the reaction Rh(acac)(cod)* + H* → Rh(cod)* + Hacac* on Rh(211) precovered with 11.2 H per nm², 1.78 nm² cell, Hacac: acetylacetone (enol), acac: acetylacetonate, cod: 1,5-cyclooctadiene by harmonic transition-state theory on r²SCAN+rVV10//rev-vdW-DF2 (remark: the same calculation in rev-vdW-DF2 missed its lab check on clean surfaces' barriers; the barrier may be too high, as the path starts above the reactants' lowest state; the barrier may be too low, as DFT didn't follow the whole path; DFT didn't follow the whole path; the slab's lower magnetic state isn't used; may be too fast, as any rise to the separated fragments isn't counted) -> log10 of the forward rate constant in s⁻¹ (200 °C, per site at unit coverages) -3.6, log10 of the forward rate constant in s⁻¹ (300 °C, per site at unit coverages) -0.7, log10 of the forward rate constant in s⁻¹ (400 °C, per site at unit coverages) 1.4
reaction Ta(N(CH3)2)5(NH)* + H* → Ta(N(CH3)2)4(NH)* + HN(CH3)2* on N-terminated ε-TaN(10-11) by harmonic transition-state theory on RPBE//rev-vdW-DF2 -> log10 of the forward rate constant in s⁻¹ (200 °C, per site at unit coverages) -3.9, log10 of the forward rate constant in s⁻¹ (300 °C, per site at unit coverages) -0.8, log10 of the forward rate constant in s⁻¹ (400 °C, per site at unit coverages) 1.4, log10 of the backward rate constant in s⁻¹ (300 °C, per site at unit coverages) -23.2
the reaction CNH* → CN* + H* on Al-terminated NiAl(100) by harmonic transition-state theory on r²SCAN+rVV10//rev-vdW-DF2 (remark: the same calculation in rev-vdW-DF2 missed its lab check on barriers) -> log10 of the forward rate constant in s⁻¹ (200 °C) -4.1, log10 of the forward rate constant in s⁻¹ (300 °C) -1.0, log10 of the forward rate constant in s⁻¹ (400 °C) 1.2, log10 of the backward rate constant in s⁻¹ (300 °C, per site at unit coverages) -1.3
CH₂NH₂* → CHNH₂* + H* on the Si-terminated Mo₅Si₃(110) surface by harmonic transition-state theory on RPBE//rev-vdW-DF2 -> log10 of the forward rate constant in s⁻¹ (200 °C) 3.3, log10 of the forward rate constant in s⁻¹ (300 °C) 4.9, log10 of the forward rate constant in s⁻¹ (400 °C) 6.0, log10 of the backward rate constant in s⁻¹ (300 °C, per site at unit coverages) 4.3
the reaction SiCl4* → SiCl3* + Cl* on Si-terminated IrSi(011) (axes b < a < c) precovered with 3.8 PF3 per nm², 1.57 nm² cell by harmonic transition-state theory on RPBE//rev-vdW-DF2 (remark: may be too fast, as any rise to the separated fragments isn't counted; the reactant is unbound in this method, so this means little) -> log10 of the forward rate constant in s⁻¹ (200 °C) -13.3, log10 of the forward rate constant in s⁻¹ (300 °C) -8.9, log10 of the forward rate constant in s⁻¹ (400 °C) -5.8
reaction Cu(C2H5)* + H* → Cu* + C2H6* on Al/Cu-terminated η2-CuAl(001) (axes b < c < a) by harmonic transition-state theory on rev-vdW-DF2 (remark: this method missed its lab check on barriers; a lower minimum lies just before the saddle) -> log10 of the forward rate constant in s⁻¹ (200 °C, per site at unit coverages) 2.0, log10 of the forward rate constant in s⁻¹ (300 °C, per site at unit coverages) 4.0, log10 of the forward rate constant in s⁻¹ (400 °C, per site at unit coverages) 5.4
reaction Hf(NH2)Cp2Cl* → HfCp2(NH)Cl* + H* on Hf/N-terminated HfN(100) by harmonic transition-state theory on optB88-vdW//rev-vdW-DF2 (remark: the same calculation in rev-vdW-DF2 missed its lab check on barriers) -> log10 of the forward rate constant in s⁻¹ (200 °C) -2.3, log10 of the forward rate constant in s⁻¹ (300 °C) 0.4, log10 of the forward rate constant in s⁻¹ (400 °C) 2.3, log10 of the backward rate constant in s⁻¹ (300 °C, per site at unit coverages) -1.9
bond-breaking step (CH₃)₃CNH₂* → (CH₃)₃CNH* + H* on chlorine-precovered molybdenum (110), 8.0 Cl nm⁻², 1.12 nm² of surface per periodic cell by harmonic transition-state theory on rev-vdW-DF2 (remark: this method missed its lab check on clean surfaces' barriers; the layer rearranges into a higher form than its reference, and a lower one may exist; may be too fast, as any rise to the separated fragments isn't counted) -> log10 of the forward rate constant in s⁻¹ (200 °C) 2.0, log10 of the forward rate constant in s⁻¹ (300 °C) 3.8, log10 of the forward rate constant in s⁻¹ (400 °C) 5.1, log10 of the reaction probability per collision from the gas (300 °C, if the layer doesn't block it) -11.2